DFT results

orthorhombic lithium iron arsenide (Pnma, orthorhombic), transition: Néel | PBE disordered spins, mean field | mean-field Néel temperature from disordered spins: 566 K
monoclinic K6Cu2O5 (C2/m, monoclinic) | r²SCAN (remark: the magnetic order is undecided) | largest atomic moment: 0.53 μB | magnetisation: 0.00 T | lead of parallel spins over the best other order: -1 meV per magnetic atom
trigonal germanium monoarsenide (P3m1, trigonal) | r²SCAN+D4 | computed excess of a free layer's least direct gap over its band gap: 0.55 eV | depth of a free layer's highest filled level below the vacuum's: 5.54 eV | step in the vacuum level across a free layer: 0.10 eV | computed excess of a free layer's band gap over the crystal's: 1.14 eV | net moment of a free layer: 0 μB per nm²
monoclinic IrTe2Cl (P2_1/m, monoclinic) | r²SCAN+rVV10 | volume: 27 Å³ per atom
rhombohedral ordered ZnCr2Se0.5S3.5 (R3m, rhombohedral) | r²SCAN | density: 4.18 g/cm³ | energy above competing phases: 5 meV/atom | cohesive energy: 3.91 eV/atom
LiGaSnF6 (R3) | r²SCAN | net magnetic moment: 0.0 μB per atom
cubic PBrCl4 (P-43m, cubic) | r²SCAN+D4 | volume: 32 Å³ per atom
monoclinic CrVCl2F4 (C2/c, monoclinic) | r²SCAN+U | density: 2.68 g/cm³ | energy above competing phases: 32 meV/atom
tetragonal NaSr2AuO4 (P4/mmm, tetragonal) | HSE | computed band gap: 3.1 eV
tetragonal KBaVS4 (I-4, tetragonal) | GGA-PBE | formation energy: -1.3 eV per atom
orthorhombic SmAgB4O8 (P2_12_12, orthorhombic) | r²SCAN | formation energy: -2.6 eV per atom
rhombohedral Re5Os3Pd4 (R3m, rhombohedral) | r²SCAN | formation energy: 0.0 eV per atom
monoclinic aluminium antimonate (P2/c, monoclinic) | GGA-PBE | computed least direct gap: 1.96 eV
rhombohedral Gd2NBr2 (R-3m, rhombohedral) | r²SCAN+rVV10 | formation energy: -1.9 eV per atom
hexagonal ZrOsB (P-62m, hexagonal) | r²SCAN | bulk modulus: 261 GPa
AgCuS (P4/nmm) | r²SCAN | formation energy: -0.1 eV per atom